NbWGe2Si2 in Cmmm, orthorhombic by SCAN => density of states within about 0.4 eV of the Fermi energy 0.271 states/eV per atom
WTe2, ultrathin sheet, two layers, parallel, Te over W by WC => computed energy gap 1.1 eV